{"compound": "Ta-Au compound TaAu2", "space_group": "I4/mmm", "method": "optB88-vdW", "ΔH_f [eV atom⁻¹]": 0.0}
{"compound": "Ba-Fe-Ga compound Ba2FeGa", "space_group": "R3m", "method": "r2SCAN meta-GGA", "ΔH_f [eV atom⁻¹]": 0.0}
{"compound": "iron sulfide Fe5S4", "space_group": "I4/m", "method": "DFT (PBEsol)", "remark": "without LO-TO splitting", "maximum zone-center phonon frequency (no LO-TO splitting) [1/cm]": 462}
{"compound": "Ga3AlNAs3", "space_group": "Pm", "method": "PET-MAD-S 1.6 (machine-learned potential)", "V/N [Å^3/atom]": 19}